DFT results

1. beta-Si3N4 (0001) (clean surface), C atom (bonded to 3 H and Al, and to Si of the surface) of intact adsorbed AlMe2(OiPr), coverage 0.67 × 10¹⁴ cm⁻²: r2SCAN on r2SCAN+rVV10 geometries (remark: the surface is metastable, as it has a lower form; at best metastable, as a reacted form is lower) C Bader charge (ground state) -0.77 e, Bader charge of C with the core hole (hole charge included) -1.46 e, extra electrons in the adsorbate's Bader volumes with the core hole relative to the ground state (overestimate of charge transfer) 0.23
2. Pd2Si (P-62m), interstitial C, most stable site, C next to 2 Si and 3 Pd: DFT (r2SCAN) Bader charge on C -1.54 e, Bader atomic volume of carbon 10.8 Å3
3. Ru(0001)-p(2×2)-O (θ = 1/4, hcp sites), C atom (bonded to 3 H and N) of intact adsorbed MeNH2, coverage 0.99 × 10¹⁴ cm⁻²: r2SCAN on r2SCAN+rVV10 geometries C Bader charge (ground state) 0.33 e, Bader charge of C with the core hole (hole charge included) -0.81 e, extra electrons in the adsorbate's Bader volumes with the core hole relative to the ground state (overestimate of charge transfer) 0.34
4. α-cristobalite SiO2(101) slab with single (Q3) silanols at a coverage of 4.9 nm⁻², C atom (in C3H9ClSbSiTe; bonded to 3 H and Si; one of 3 alike) of the adsorbed product of the step O-SbCl2* + Te(SiMe3)2 → O-SbCl(Te(SiMe3))* + SiMe3Cl (earlier: SbCl3 binds at O-H and loses Cl as HCl), coverage 0.61 × 10¹⁴ cm⁻²: r2SCAN on r2SCAN+rVV10 geometries (remark: the product may have lower forms) C Bader charge (ground state) -0.76 e, difference between the highest and lowest initial-state C 1s shifts of like atoms 0.14 eV